| compound | symmetry | system | method | ionization potential [eV] |
|---|---|---|---|---|
| testibiopalladite (PdSbTe) | - | (001) facet, 6.6 Å film | optB86b-vdW | 4.84 |
| Pb2SnS3(010) surface | P21/m | 4.2 Å film | HSE06@PBE | 5.28 |